DFT results

## Se-site CH<sub>2</sub> substitutional in a freestanding trigonal-prismatic (2H) WSe<sub>2</sub> monolayer
HSE06 results
most stable charge with Fermi level in mid gap: 0.00 e
only stable charge: 0.00 e

## an adatom of Zr on free-standing monolayer 2H-WS2
HSE06 results
most stable charge with Fermi level in mid gap: 1 e
highest stable charge: 2 e
lowest stable charge: 0.00 e